Computed values

| Crystal | Space group | Method | Computed smallest direct gap [eV] |
|---|---|---|---|
| Ge2SnS3Se3 | P3m1 | TASK | 1.044 |